Relaxed structures from a DFT study of interstitial Ag at the 90° Shockley partial in Ge (Fd-3m)

They can include metastable forms and reference structures, such as a clean host or a free molecule. Learned potentials proposed many of the starting structures, and made any amorphous part.

The defect in the dipole's cell (AgGe576, net moment 1 μB), relaxed in r2SCAN:
577
Lattice="19.6782 -19.7375 0.0104 21.9969 19.7375 -0.0297 0 0 16.0607" pbc="T T T"
Ge 20.507 -16.854 0.013
Ge 22.788 -16.015 0.012
Ge 15.736 -13.566 0.01
Ge 22.697 -13.557 0.009
Ge 18.054 -12.739 0.012
Ge 24.975 -12.69 0.007
Ge 11.014 -10.284 0.015
Ge 18.018 -10.274 0.009
Ge 24.948 -10.248 0.004
Ge 20.338 -9.458 0.008
Ge 20.361 -7 0.01
Ge 27.27 -6.989 -0.003
Ge 15.733 -6.156 0.002
Ge 22.681 -6.182 0.006
Ge 29.578 -6.189 0.017
Ge 8.612 -6.142 0.008
Ge 15.832 -3.687 0.004
Ge 22.771 -3.729 0.009
Ge 29.613 -3.742 0.03
Ge 3.831 -2.875 0.018
Ge 18.204 -2.879 0.005
Ge 25.091 -2.916 0.004
Ge 18.512 -0.427 0.013
Ge 1.134 0.417 0.028
Ge 20.844 0.417 -0.005
Ge 35.53 2.819 0
Ge 7.673 2.919 -0.006
Ge 21.146 2.868 0.005
Ge 14.355 3.019 0.017
Ge 30.619 3.622 0.04
Ge 23.493 3.702 0.004
Ge 37.831 3.706 -0.009
Ge 16.658 3.763 0.005
Ge 30.658 6.132 0.01
Ge 16.72 6.199 0.006
Ge 23.607 6.163 0.001
Ge 19.026 7.004 0
Ge 25.949 6.977 0.003
Ge 33.013 6.951 -0.015
Ge 25.981 9.446 -0.002
Ge 12.159 9.459 -0.015
Ge 19.048 9.452 0
Ge 14.46 10.251 0.02
Ge 21.351 10.281 -0.008
Ge 28.315 10.262 0.008
Ge 21.317 12.738 -0.012
Ge 28.29 12.741 -0.007
Ge 16.726 13.497 -0.016
Ge 23.621 13.565 -0.014
Ge 23.526 16.026 -0.016
Ge 18.903 16.831 -0.019
Ge 31.928 -2.993 0.135
Ge 3.498 -0.411 0.079
Ge 7.949 0.451 0.071
Ge 14.437 12.683 0.052
Ge 13.919 0.642 0.276
Ge 32.508 -0.655 0.653
Ge 11.601 0.651 1.306
Ge 34.819 -0.626 1.727
Ge 11.041 3.004 1.842
Ge 12.198 -6.081 1.943
Ge 12.232 -3.576 1.876
Ge 8.717 7.071 1.937
Ge 17.051 -16.853 2.019
Ge 19.344 -16.013 2.022
Ge 19.237 -13.556 2.017
Ge 26.125 -13.524 1.998
Ge 14.508 -12.793 2.016
Ge 21.539 -12.731 2.014
Ge 14.502 -10.296 2.009
Ge 21.502 -10.275 2.012
Ge 28.378 -10.245 1.982
Ge 16.84 -9.464 2.019
Ge 30.692 -9.492 2.001
Ge 9.839 -9.434 2.025
Ge 23.805 -9.44 2.013
Ge 30.685 -7.073 2.008
Ge 16.872 -6.984 2.023
Ge 23.829 -6.99 2.012
Ge 9.844 -6.924 2.011
Ge 19.215 -6.173 2.02
Ge 26.139 -6.172 2.005
Ge 5.035 -3.686 2.031
Ge 19.317 -3.706 2.027
Ge 26.223 -3.721 2.009
Ge 35.227 -3.02 2.002
Ge 21.662 -2.879 2.017
Ge 28.533 -2.906 2.038
Ge 7.357 -2.824 2.043
Ge 14.676 -2.817 1.989
Ge 21.914 -0.42 2.019
Ge 28.748 -0.439 1.959
Ge 17.485 0.421 2.045
Ge 24.264 0.412 1.99
Ge 39.381 0.422 1.984
Ge 4.266 2.889 2.013
Ge 17.715 2.878 2.018
Ge 24.638 2.861 2.006
Ge 34.177 3.533 1.996
Ge 20.037 3.704 2.015
Ge 27.035 3.657 2.018
Ge 6.51 3.771 1.979
Ge 13.27 3.899 1.998
Ge 27.121 6.137 2.004
Ge 34.163 6.056 1.99
Ge 20.145 6.161 2.008
Ge 13.299 6.304 2.01
Ge 29.485 6.928 2.041
Ge 15.609 7.032 2.014
Ge 22.464 6.995 2.007
Ge 29.506 9.433 2.015
Ge 15.613 9.459 2.023
Ge 22.5 9.457 2.004
Ge 17.906 10.275 2.008
Ge 24.82 10.282 2.002
Ge 17.87 12.718 2.006
Ge 24.796 12.749 1.998
Ge 20.155 13.553 1.998
Ge 27.116 13.583 2.001
Ge 20.058 16.004 1.989
Ge 22.335 16.847 1.989
Ge 22.027 19.31 1.999
Ge 32.974 -6.282 2.095
Ge 32.96 -3.858 2.148
Ge 15.172 -0.385 2.086
Ge 4.672 0.437 2.086
Ge 31.715 2.763 2.114
Ge 7.085 -0.353 2.196
Ge 31.088 0.34 2.399
Ge 11.739 -0.355 3.609
Ge 35.782 0.359 3.825
Ge 11.13 -2.762 3.911
Ge 38.191 -0.438 3.931
Ge 9.886 3.857 3.862
Ge 9.873 6.28 3.921
Ge 20.516 -16.85 4.029
Ge 22.794 -16.008 4.03
Ge 15.731 -13.581 4.018
Ge 22.692 -13.558 4.023
Ge 18.051 -12.749 4.022
Ge 24.979 -12.727 4.017
Ge 11.006 -10.303 4.026
Ge 18.022 -10.282 4.021
Ge 24.939 -10.284 4.016
Ge 20.344 -9.46 4.02
Ge 27.231 -9.465 3.999
Ge 13.334 -9.43 4.008
Ge 20.374 -6.999 4.021
Ge 27.232 -7.039 4.011
Ge 13.348 -6.925 3.986
Ge 29.541 -6.304 4.01
Ge 22.694 -6.168 4.019
Ge 8.683 -6.052 4.029
Ge 15.709 -6.132 4.028
Ge 29.562 -3.898 4.02
Ge 36.338 -3.773 4.037
Ge 15.781 -3.651 4.038
Ge 22.794 -3.711 4.018
Ge 8.671 -3.531 4.023
Ge 3.803 -2.885 4.029
Ge 18.173 -2.867 4.036
Ge 25.116 -2.887 4.014
Ge 3.479 -0.421 4.035
Ge 25.332 -0.429 4.003
Ge 1.154 0.426 4.009
Ge 27.648 0.385 3.962
Ge 35.493 2.828 3.977
Ge 14.291 2.908 3.983
Ge 21.154 2.869 4.022
Ge 7.621 3.019 4.014
Ge 16.604 3.708 4.02
Ge 23.502 3.703 4.014
Ge 37.815 3.688 3.986
Ge 16.699 6.161 4.019
Ge 23.617 6.169 4.012
Ge 32.998 6.924 4.009
Ge 19.008 6.98 4.014
Ge 25.96 6.989 4.007
Ge 12.16 7.074 4.014
Ge 19.039 9.431 4.01
Ge 12.153 9.492 4.02
Ge 26 9.467 4.006
Ge 14.468 10.243 4.037
Ge 21.34 10.269 4.011
Ge 28.339 10.302 4.012
Ge 21.309 12.726 4.006
Ge 28.338 12.797 4.004
Ge 16.721 13.522 4.02
Ge 23.61 13.555 4.003
Ge 23.507 16.012 3.996
Ge 18.906 16.846 3.993
Ge 18.473 -0.413 4.103
Ge 14.032 0.446 4.066
Ge 20.835 0.417 4.057
Ge 28.158 2.814 4.05
Ge 30.605 3.574 4.149
Ge 30.643 6.08 4.078
Ge 14.452 12.664 4.068
Ge 31.795 -3.006 4.166
Ge 8.051 0.631 4.299
Ge 31.227 -0.658 4.718
Ge 10.359 0.643 5.343
Ge 28.914 -0.646 5.76
Ge 34.903 -0.452 5.938
Ge 39.358 0.411 5.94
Ge 10.921 2.985 5.871
Ge 17.022 -16.863 6.029
Ge 19.324 -16.027 6.034
Ge 19.226 -13.567 6.033
Ge 26.124 -13.508 6.039
Ge 14.555 -12.741 6.025
Ge 21.53 -12.741 6.032
Ge 14.527 -10.263 6.013
Ge 21.493 -10.284 6.031
Ge 28.385 -10.256 6.001
Ge 23.796 -9.457 6.023
Ge 30.684 -9.459 6.035
Ge 9.836 -9.442 6.035
Ge 16.86 -9.447 6.026
Ge 16.889 -6.978 6.024
Ge 23.815 -7.01 6.027
Ge 30.678 -7.038 6.042
Ge 9.843 -6.937 6.033
Ge 19.231 -6.168 6.027
Ge 26.121 -6.204 6.02
Ge 12.19 -6.091 6.01
Ge 26.179 -3.768 6.025
Ge 5.017 -3.707 6.026
Ge 19.337 -3.707 6.028
Ge 12.218 -3.588 5.986
Ge 28.483 -3.025 6.008
Ge 21.684 -2.874 6.029
Ge 35.171 -2.922 6.019
Ge 7.318 -2.82 6.018
Ge 21.972 -0.422 6.043
Ge 24.306 0.423 6.03
Ge 4.272 2.902 6.027
Ge 17.699 2.871 6.033
Ge 24.628 2.876 6.028
Ge 13.231 3.744 5.999
Ge 20.03 3.697 6.026
Ge 27 3.692 6.03
Ge 34.316 3.666 6.021
Ge 6.521 3.795 6.042
Ge 34.232 6.142 6.011
Ge 13.266 6.189 6.006
Ge 20.14 6.158 6.023
Ge 27.107 6.161 6.023
Ge 8.733 7.049 5.957
Ge 15.575 6.985 6.026
Ge 22.464 6.985 6.02
Ge 29.462 6.967 6.049
Ge 15.597 9.423 6.038
Ge 22.498 9.447 6.017
Ge 29.496 9.455 6.026
Ge 17.897 10.245 6.017
Ge 24.819 10.271 6.015
Ge 17.873 12.688 6.011
Ge 24.79 12.737 6.009
Ge 20.151 13.555 6.01
Ge 27.107 13.565 6.009
Ge 20.063 16.013 6.004
Ge 22.343 16.853 6.004
Ge 22.045 19.32 5.98
Ge 32.979 -6.269 6.079
Ge 32.953 -3.847 6.124
Ge 14.627 -2.815 6.071
Ge 6.805 -0.383 6.127
Ge 4.504 0.435 6.065
Ge 17.302 0.429 6.108
Ge 31.993 2.799 6.131
Ge 14.88 -0.346 6.21
Ge 32.624 0.385 6.406
Ge 10.227 -0.387 7.62
Ge 10.85 -2.8 7.917
Ge 27.938 0.348 7.858
Ge 36.043 0.378 7.918
Ge 9.888 3.844 7.912
Ge 20.508 -16.853 8.042
Ge 22.788 -16.015 8.042
Ge 15.738 -13.564 8.039
Ge 22.698 -13.558 8.039
Ge 18.056 -12.735 8.042
Ge 24.976 -12.691 8.037
Ge 11.008 -10.294 8.044
Ge 18.023 -10.268 8.04
Ge 24.949 -10.249 8.035
Ge 13.345 -9.453 8.023
Ge 20.345 -9.449 8.039
Ge 27.25 -9.431 8.009
Ge 13.377 -6.964 8.001
Ge 20.374 -6.986 8.04
Ge 27.27 -6.991 8.027
Ge 15.731 -6.158 8.033
Ge 22.699 -6.162 8.037
Ge 29.577 -6.191 8.047
Ge 8.611 -6.141 8.038
Ge 36.33 -3.799 7.999
Ge 8.527 -3.665 8.027
Ge 15.831 -3.689 8.035
Ge 22.804 -3.701 8.04
Ge 3.831 -2.874 8.048
Ge 18.204 -2.879 8.037
Ge 25.136 -2.876 8.032
Ge 18.516 -0.426 8.046
Ge 25.513 -0.431 7.97
Ge 38.347 -0.436 7.98
Ge 20.852 0.416 8.031
Ge 28.206 2.816 7.99
Ge 35.529 2.818 8.028
Ge 7.672 2.919 8.025
Ge 21.148 2.869 8.036
Ge 14.353 3.019 8.048
Ge 23.496 3.702 8.037
Ge 37.83 3.707 8.022
Ge 16.656 3.765 8.037
Ge 30.65 6.093 8.037
Ge 16.719 6.2 8.037
Ge 23.607 6.164 8.032
Ge 9.865 6.265 7.966
Ge 33 6.937 8.016
Ge 12.163 7.039 8.008
Ge 19.024 7.006 8.03
Ge 25.948 6.979 8.033
Ge 25.981 9.448 8.027
Ge 12.159 9.459 8.015
Ge 19.048 9.452 8.029
Ge 14.462 10.245 8.044
Ge 21.35 10.282 8.023
Ge 28.314 10.264 8.036
Ge 21.317 12.739 8.018
Ge 28.289 12.742 8.023
Ge 16.723 13.504 8.008
Ge 23.62 13.567 8.017
Ge 23.526 16.026 8.014
Ge 18.9 16.834 8.007
Ge 29.612 -3.746 8.056
Ge 3.501 -0.411 8.109
Ge 1.137 0.418 8.057
Ge 7.949 0.451 8.101
Ge 30.619 3.592 8.058
Ge 14.439 12.674 8.07
Ge 31.926 -2.991 8.166
Ge 13.911 0.643 8.308
Ge 32.492 -0.646 8.672
Ge 11.596 0.653 9.339
Ge 34.793 -0.64 9.743
Ge 12.231 -3.576 9.905
Ge 11.038 3.005 9.874
Ge 17.052 -16.853 10.046
Ge 19.239 -13.555 10.046
Ge 26.125 -13.525 10.029
Ge 14.509 -12.792 10.046
Ge 21.541 -12.729 10.044
Ge 14.504 -10.295 10.039
Ge 21.505 -10.272 10.042
Ge 28.377 -10.246 10.014
Ge 16.843 -9.461 10.049
Ge 30.69 -9.493 10.032
Ge 23.808 -9.436 10.044
Ge 30.683 -7.075 10.039
Ge 23.836 -6.984 10.043
Ge 9.843 -6.924 10.04
Ge 26.147 -6.165 10.036
Ge 12.197 -6.081 9.973
Ge 26.242 -3.711 10.04
Ge 35.231 -3.027 10.026
Ge 21.677 -2.874 10.046
Ge 14.674 -2.816 10.018
Ge 21.968 -0.419 10.031
Ge 28.81 -0.442 9.991
Ge 24.346 0.406 9.989
Ge 39.382 0.422 10.005
Ge 4.266 2.888 10.044
Ge 17.715 2.88 10.047
Ge 24.656 2.861 10.031
Ge 34.177 3.535 10.022
Ge 20.037 3.705 10.045
Ge 27.05 3.652 10.022
Ge 6.51 3.771 10.01
Ge 13.268 3.9 10.029
Ge 27.127 6.133 10.027
Ge 34.164 6.056 10.019
Ge 20.144 6.162 10.038
Ge 13.297 6.305 10.041
Ge 15.608 7.034 10.044
Ge 22.464 6.994 10.038
Ge 8.716 7.07 9.968
Ge 29.507 9.431 10.041
Ge 22.499 9.456 10.034
Ge 17.905 10.277 10.035
Ge 24.82 10.283 10.032
Ge 17.869 12.719 10.029
Ge 24.795 12.749 10.028
Ge 20.154 13.554 10.026
Ge 27.115 13.583 10.03
Ge 20.056 16.004 10.015
Ge 22.334 16.847 10.018
Ge 22.027 19.31 10.025
Ge 19.345 -16.012 10.051
Ge 9.838 -9.434 10.053
Ge 16.876 -6.981 10.053
Ge 32.979 -6.304 10.113
Ge 19.221 -6.168 10.05
Ge 5.034 -3.686 10.062
Ge 19.327 -3.701 10.055
Ge 28.555 -2.905 10.074
Ge 7.356 -2.824 10.073
Ge 15.169 -0.384 10.114
Ge 4.672 0.437 10.117
Ge 17.481 0.424 10.071
Ge 31.717 2.77 10.123
Ge 29.49 6.927 10.061
Ge 15.612 9.46 10.053
Ge 32.976 -3.89 10.155
Ge 7.086 -0.353 10.227
Ge 31.117 0.361 10.386
Ge 11.737 -0.355 11.64
Ge 35.784 0.352 11.832
Ge 11.129 -2.763 11.94
Ge 9.885 3.858 11.894
Ge 15.732 -13.583 12.047
Ge 24.98 -12.725 12.047
Ge 24.941 -10.281 12.046
Ge 20.346 -9.459 12.05
Ge 27.233 -9.46 12.03
Ge 13.335 -9.427 12.038
Ge 27.236 -7.032 12.043
Ge 13.35 -6.922 12.015
Ge 29.546 -6.297 12.044
Ge 22.699 -6.164 12.05
Ge 22.804 -3.707 12.049
Ge 25.129 -2.882 12.045
Ge 25.367 -0.426 12.036
Ge 38.194 -0.438 11.953
Ge 1.152 0.426 12.037
Ge 27.687 0.394 11.984
Ge 35.494 2.824 12.001
Ge 14.29 2.909 12.012
Ge 21.161 2.869 12.048
Ge 7.62 3.019 12.045
Ge 16.603 3.711 12.05
Ge 23.511 3.697 12.039
Ge 37.816 3.685 12.015
Ge 23.621 6.165 12.039
Ge 9.872 6.28 11.953
Ge 33.001 6.929 12.036
Ge 19.008 6.982 12.044
Ge 25.965 6.984 12.033
Ge 12.159 7.074 12.045
Ge 19.037 9.433 12.039
Ge 26.001 9.463 12.033
Ge 21.34 10.269 12.041
Ge 28.339 10.299 12.039
Ge 21.307 12.727 12.035
Ge 28.338 12.795 12.032
Ge 16.724 13.513 12.047
Ge 23.609 13.554 12.033
Ge 23.505 16.012 12.026
Ge 18.909 16.846 12.021
Ge 20.516 -16.849 12.058
Ge 22.794 -16.007 12.06
Ge 22.693 -13.557 12.053
Ge 18.052 -12.749 12.051
Ge 11.007 -10.299 12.055
Ge 18.024 -10.282 12.051
Ge 20.378 -6.997 12.051
Ge 8.682 -6.053 12.059
Ge 15.712 -6.13 12.057
Ge 29.586 -3.89 12.058
Ge 36.346 -3.785 12.058
Ge 15.784 -3.649 12.065
Ge 8.67 -3.532 12.053
Ge 3.801 -2.886 12.059
Ge 18.177 -2.865 12.061
Ge 3.478 -0.421 12.065
Ge 18.487 -0.411 12.117
Ge 14.03 0.447 12.094
Ge 20.856 0.415 12.065
Ge 28.162 2.824 12.068
Ge 30.646 6.089 12.101
Ge 16.697 6.164 12.05
Ge 12.153 9.492 12.051
Ge 14.468 10.241 12.069
Ge 14.452 12.662 12.098
Ge 31.839 -3.036 12.167
Ge 30.604 3.586 12.153
Ge 8.05 0.63 12.33
Ge 31.302 -0.686 12.639
Ge 10.358 0.643 13.374
Ge 28.981 -0.612 13.778
Ge 10.921 2.984 13.901
Ge 14.529 -10.259 14.042
Ge 28.386 -10.255 14.032
Ge 12.192 -6.089 14.04
Ge 12.219 -3.586 14.015
Ge 28.511 -2.992 14.045
Ge 7.318 -2.821 14.049
Ge 34.985 -0.49 13.965
Ge 24.287 0.418 14.047
Ge 39.357 0.41 13.967
Ge 13.231 3.744 14.029
Ge 13.266 6.189 14.037
Ge 34.238 6.153 14.038
Ge 22.466 6.983 14.048
Ge 8.732 7.05 13.987
Ge 22.499 9.446 14.046
Ge 17.897 10.244 14.049
Ge 24.82 10.267 14.044
Ge 17.872 12.686 14.043
Ge 24.79 12.734 14.038
Ge 20.15 13.554 14.041
Ge 27.108 13.563 14.039
Ge 20.062 16.012 14.035
Ge 22.343 16.852 14.035
Ge 22.044 19.319 14.009
Ge 17.022 -16.864 14.059
Ge 19.324 -16.027 14.064
Ge 19.226 -13.567 14.063
Ge 26.124 -13.508 14.069
Ge 14.56 -12.737 14.055
Ge 21.531 -12.74 14.062
Ge 21.495 -10.282 14.061
Ge 23.8 -9.452 14.053
Ge 30.685 -9.458 14.067
Ge 9.838 -9.44 14.065
Ge 16.862 -9.446 14.055
Ge 16.889 -6.977 14.052
Ge 23.821 -7.003 14.058
Ge 30.681 -7.036 14.074
Ge 9.844 -6.935 14.063
Ge 32.984 -6.272 14.113
Ge 19.23 -6.169 14.056
Ge 26.129 -6.188 14.051
Ge 5.016 -3.709 14.056
Ge 19.335 -3.708 14.055
Ge 26.198 -3.746 14.059
Ge 35.192 -2.954 14.052
Ge 21.68 -2.878 14.055
Ge 14.63 -2.814 14.099
Ge 21.961 -0.424 14.063
Ge 4.503 0.434 14.096
Ge 17.312 0.428 14.129
Ge 32 2.819 14.126
Ge 4.271 2.901 14.057
Ge 17.701 2.872 14.06
Ge 24.629 2.87 14.06
Ge 20.033 3.696 14.052
Ge 27.002 3.692 14.051
Ge 34.334 3.676 14.05
Ge 6.521 3.795 14.073
Ge 20.142 6.158 14.051
Ge 27.109 6.162 14.053
Ge 15.574 6.988 14.059
Ge 29.463 6.972 14.073
Ge 15.595 9.427 14.073
Ge 29.497 9.459 14.056
Ge 32.962 -3.851 14.155
Ge 6.804 -0.383 14.158
Ge 14.887 -0.345 14.234
Ge 32.709 0.375 14.34
Ag 30.362 0.804 15.559
Ge 10.227 -0.388 15.652
Ge 10.851 -2.801 15.947
Ge 27.741 0.34 15.905
Ge 9.889 3.844 15.942
Ge 27.25 -9.43 16.039
Ge 13.38 -6.96 16.031
Ge 36.335 -3.808 16.043
Ge 25.35 -0.48 16.044
Ge 38.36 -0.438 16.016
Ge 36.061 0.384 15.957
Ge 28.17 2.823 16.039
Ge 9.865 6.266 15.996
Ge 12.164 7.038 16.039
Ge 13.35 -9.446 16.053
Ge 8.528 -3.665 16.058
